Calculated properties

Sb-site Ru (Ru_Sb) in stibnite (Sb₂S₃) (4c Wyckoff site, 5 S neighbors, mean distance 2.70 Å) was studied in DD-RSH-CAM (remark: this charge state isn't settled), where its distance from the Ru atom to its nearest neighbour, S (charge +2) equals 2.14 Å, its displacement of the Ru atom from the lattice site (charge +2) equals 0.51 Å, its distance from the Ru atom to its nearest neighbour, S (charge +1) equals 2.20 Å, its displacement of the Ru atom from the lattice site (charge +1) equals 0.41 Å, its distance from the Ru atom to its nearest neighbour, S (charge 0) equals 2.26 Å and its displacement of the Ru atom from the lattice site (charge 0) equals 0.32 Å.